Simulation summary

LiUO2(PO4)·4H2O (space group P4/n, #85) by r²SCAN shifted to the HSE06 gap+SOC -> ordinary refractive index at 589 nm 1.58, refractive index along the c axis at 589 nm 1.67
Ba2SiO4 (space group Pnma) by HSE06 -> calculated electronic band gap 4.55 eV
RhPd4Al5 (space group P4/mmm) by r2SCAN -> average Rh Bader charge -2.17 e, average Pd Bader charge -1.80 e, average Al Bader charge 1.87 e
Na2USiO6 (space group P42/m, #84) by r²SCAN shifted to the HSE06 gap -> long-wavelength refractive index 1.76, high-frequency dielectric constant 3.11, refractive index at 589 nm 1.79, optical birefringence (λ → ∞) 0.066, optical birefringence at 589 nm 0.063, Abbe number Vd 34
platinum silicide (PtSi64) (space group P-43m, #215) by r²SCAN shifted to the HSE06 gap -> α_direct at λ = 589 nm 3.1 per μm, ideal solar cell efficiency for a 0.5 μm thick absorber with direct absorption only 10.7 %
europium iridium boride (EuIr2B2) (space group Fddd, #70) by r2SCAN -> elastic modulus c11 226 GPa, elastic modulus c12 147 GPa, elastic modulus c13 178 GPa, elastic modulus c22 324 GPa, elastic modulus c23 114 GPa, elastic modulus c33 258 GPa
platinum gold antimonide (Pt12AuSb3) (space group P4/mmm, #123) by r2SCAN -> real permittivity ε′ at 633 nm 6.3, imaginary dielectric function ε2(633 nm) 32
intermetallic Zr5MoRh4 (space group P4/mmm, #123) by r2SCAN -> E_f -0.68 eV atom⁻¹